DFT results

crystal, space group, system, method, remark, result, lab value
4H-SiC with a thickness of 40 µm and a doping density of 2 × 10^15 cm^-3, -, -, PBEsol, -, energy above the parent binary compounds 0.0 meV atom⁻¹, -
BaSrSi2O6, P2_1, -, r2SCAN, -, theoretical density 4.14 g/cc; energy above the lowest-energy combination of other phases 30 meV atom⁻¹; E_coh 6.25 eV atom⁻¹, -
Mo5SiSb2, I4/mcm, -, r2SCAN, -, atomic volume 16.3 A^3/atom, -
Cd3GeO5, P4/nmm, -, r²SCAN+rVV10, -, enthalpy of formation -1.52 eV atom⁻¹, -
LiCu2I3, Cmc21, -, HSE06, -, calculated direct gap Eg^dir 3.42 eV, -
Ruddlesden–Popper NaLaTiO4, -, -, r²SCAN+rVV10, -, calculated direct gap Eg^dir 3.16 eV, -
"GaSb incorporating 40% AlSb and 10^19.1 zinc atoms per cm³, grown at 520 °C with anion share 0.5 under a hydrogen pressure of 10^−3 bar and subsequently heat-treated at 350 °C", -, -, VASP (PBEsol with hybrid band edges), "in holes, at the solubility limit", base-10 logarithm of the doping limit per cm³ 19.78, -
rhombohedral CaUO4, -, -, r²SCAN+rVV10, -, theoretical density 7.52 g/cc; energy above the lowest-energy combination of other phases -144 meV atom⁻¹; E_coh 6.79 eV atom⁻¹, density = 7.45 g/cm³
Ba–O pair in Al9Ga27N36, -, -, "HSE06 configuration-coordinate curves (equal parabolas), with PBE+U band edges corrected to HSE06", -, capture barrier for holes 0.212 eV, -
MnCN2, R-3m, -, r2SCAN, -, atomic volume 11.4 A^3/atom, -
MgGa, I41/a, (110) surface, r2SCAN, -, work function Φ 3.80 eV, -
"MoS2:Nb ([Nb] = 10^20.7 cm⁻³, growth temperature 1100 °C, anion share 0.75)", -, -, our DFT code (r²SCAN), -, decimal logarithm of the hole number density per cubic centimetre 20.70; log10 of the solid solubility limit in atoms/cm³ 20.85; chemical potential excess over saturation -0.114 eV, -
LaThN2, Pmmn, (010) surface, r2SCAN, -, work function Φ 2.10 eV, -
C15b ZrNi5, -, (111) surface, PET-MAD, -, ΔE_ads of undissociated N2 (relaxed and computed with an ML potential) -0.84 eV, -
Ba2CuO2Br, Pmmn, -, HSE06, -, calculated VBM–CBM gap 3.72 eV, -
Ga-doped (10^19 cm⁻³) GeSi with x_Si = 25% and a growth temperature of 900 °C, -, -, "HSE (25% exact exchange in Si, 33% in Ge) defect energies with mass action", -, decimal logarithm of the hole number density per cubic centimetre 19.00; chemical potential excess over saturation -0.780 eV, -